Compound & Case & Method & Remark & Zinc-67 quadrupolar coupling C_Q [MHz] & η$_Q$ \\
\hline
amorphous InGaZnO$_4$ with a low mass density of 5.53 g cm⁻³ & Zn atom (bonded to 5 O; 3.06 Å from the defect) at interstitial H (charge +1; as a hydroxyl; nearest metals Zn at 2.3 Å, Ga at 2.4 Å, Zn at 2.8 Å, Zn at 2.9 Å and Zn at 3.1 Å) & r²SCAN & such values missed their lab check; a learned potential made the glass & -17.0 & 0.33 \\